Computed values

| Crystal | Symmetry | Functional | Maximum spin moment within an atomic sphere [μB] |
|---|---|---|---|
| Cl5CoPbTl | C2/c, monoclinic | r2SCAN+U+rVV10 | 2.59 |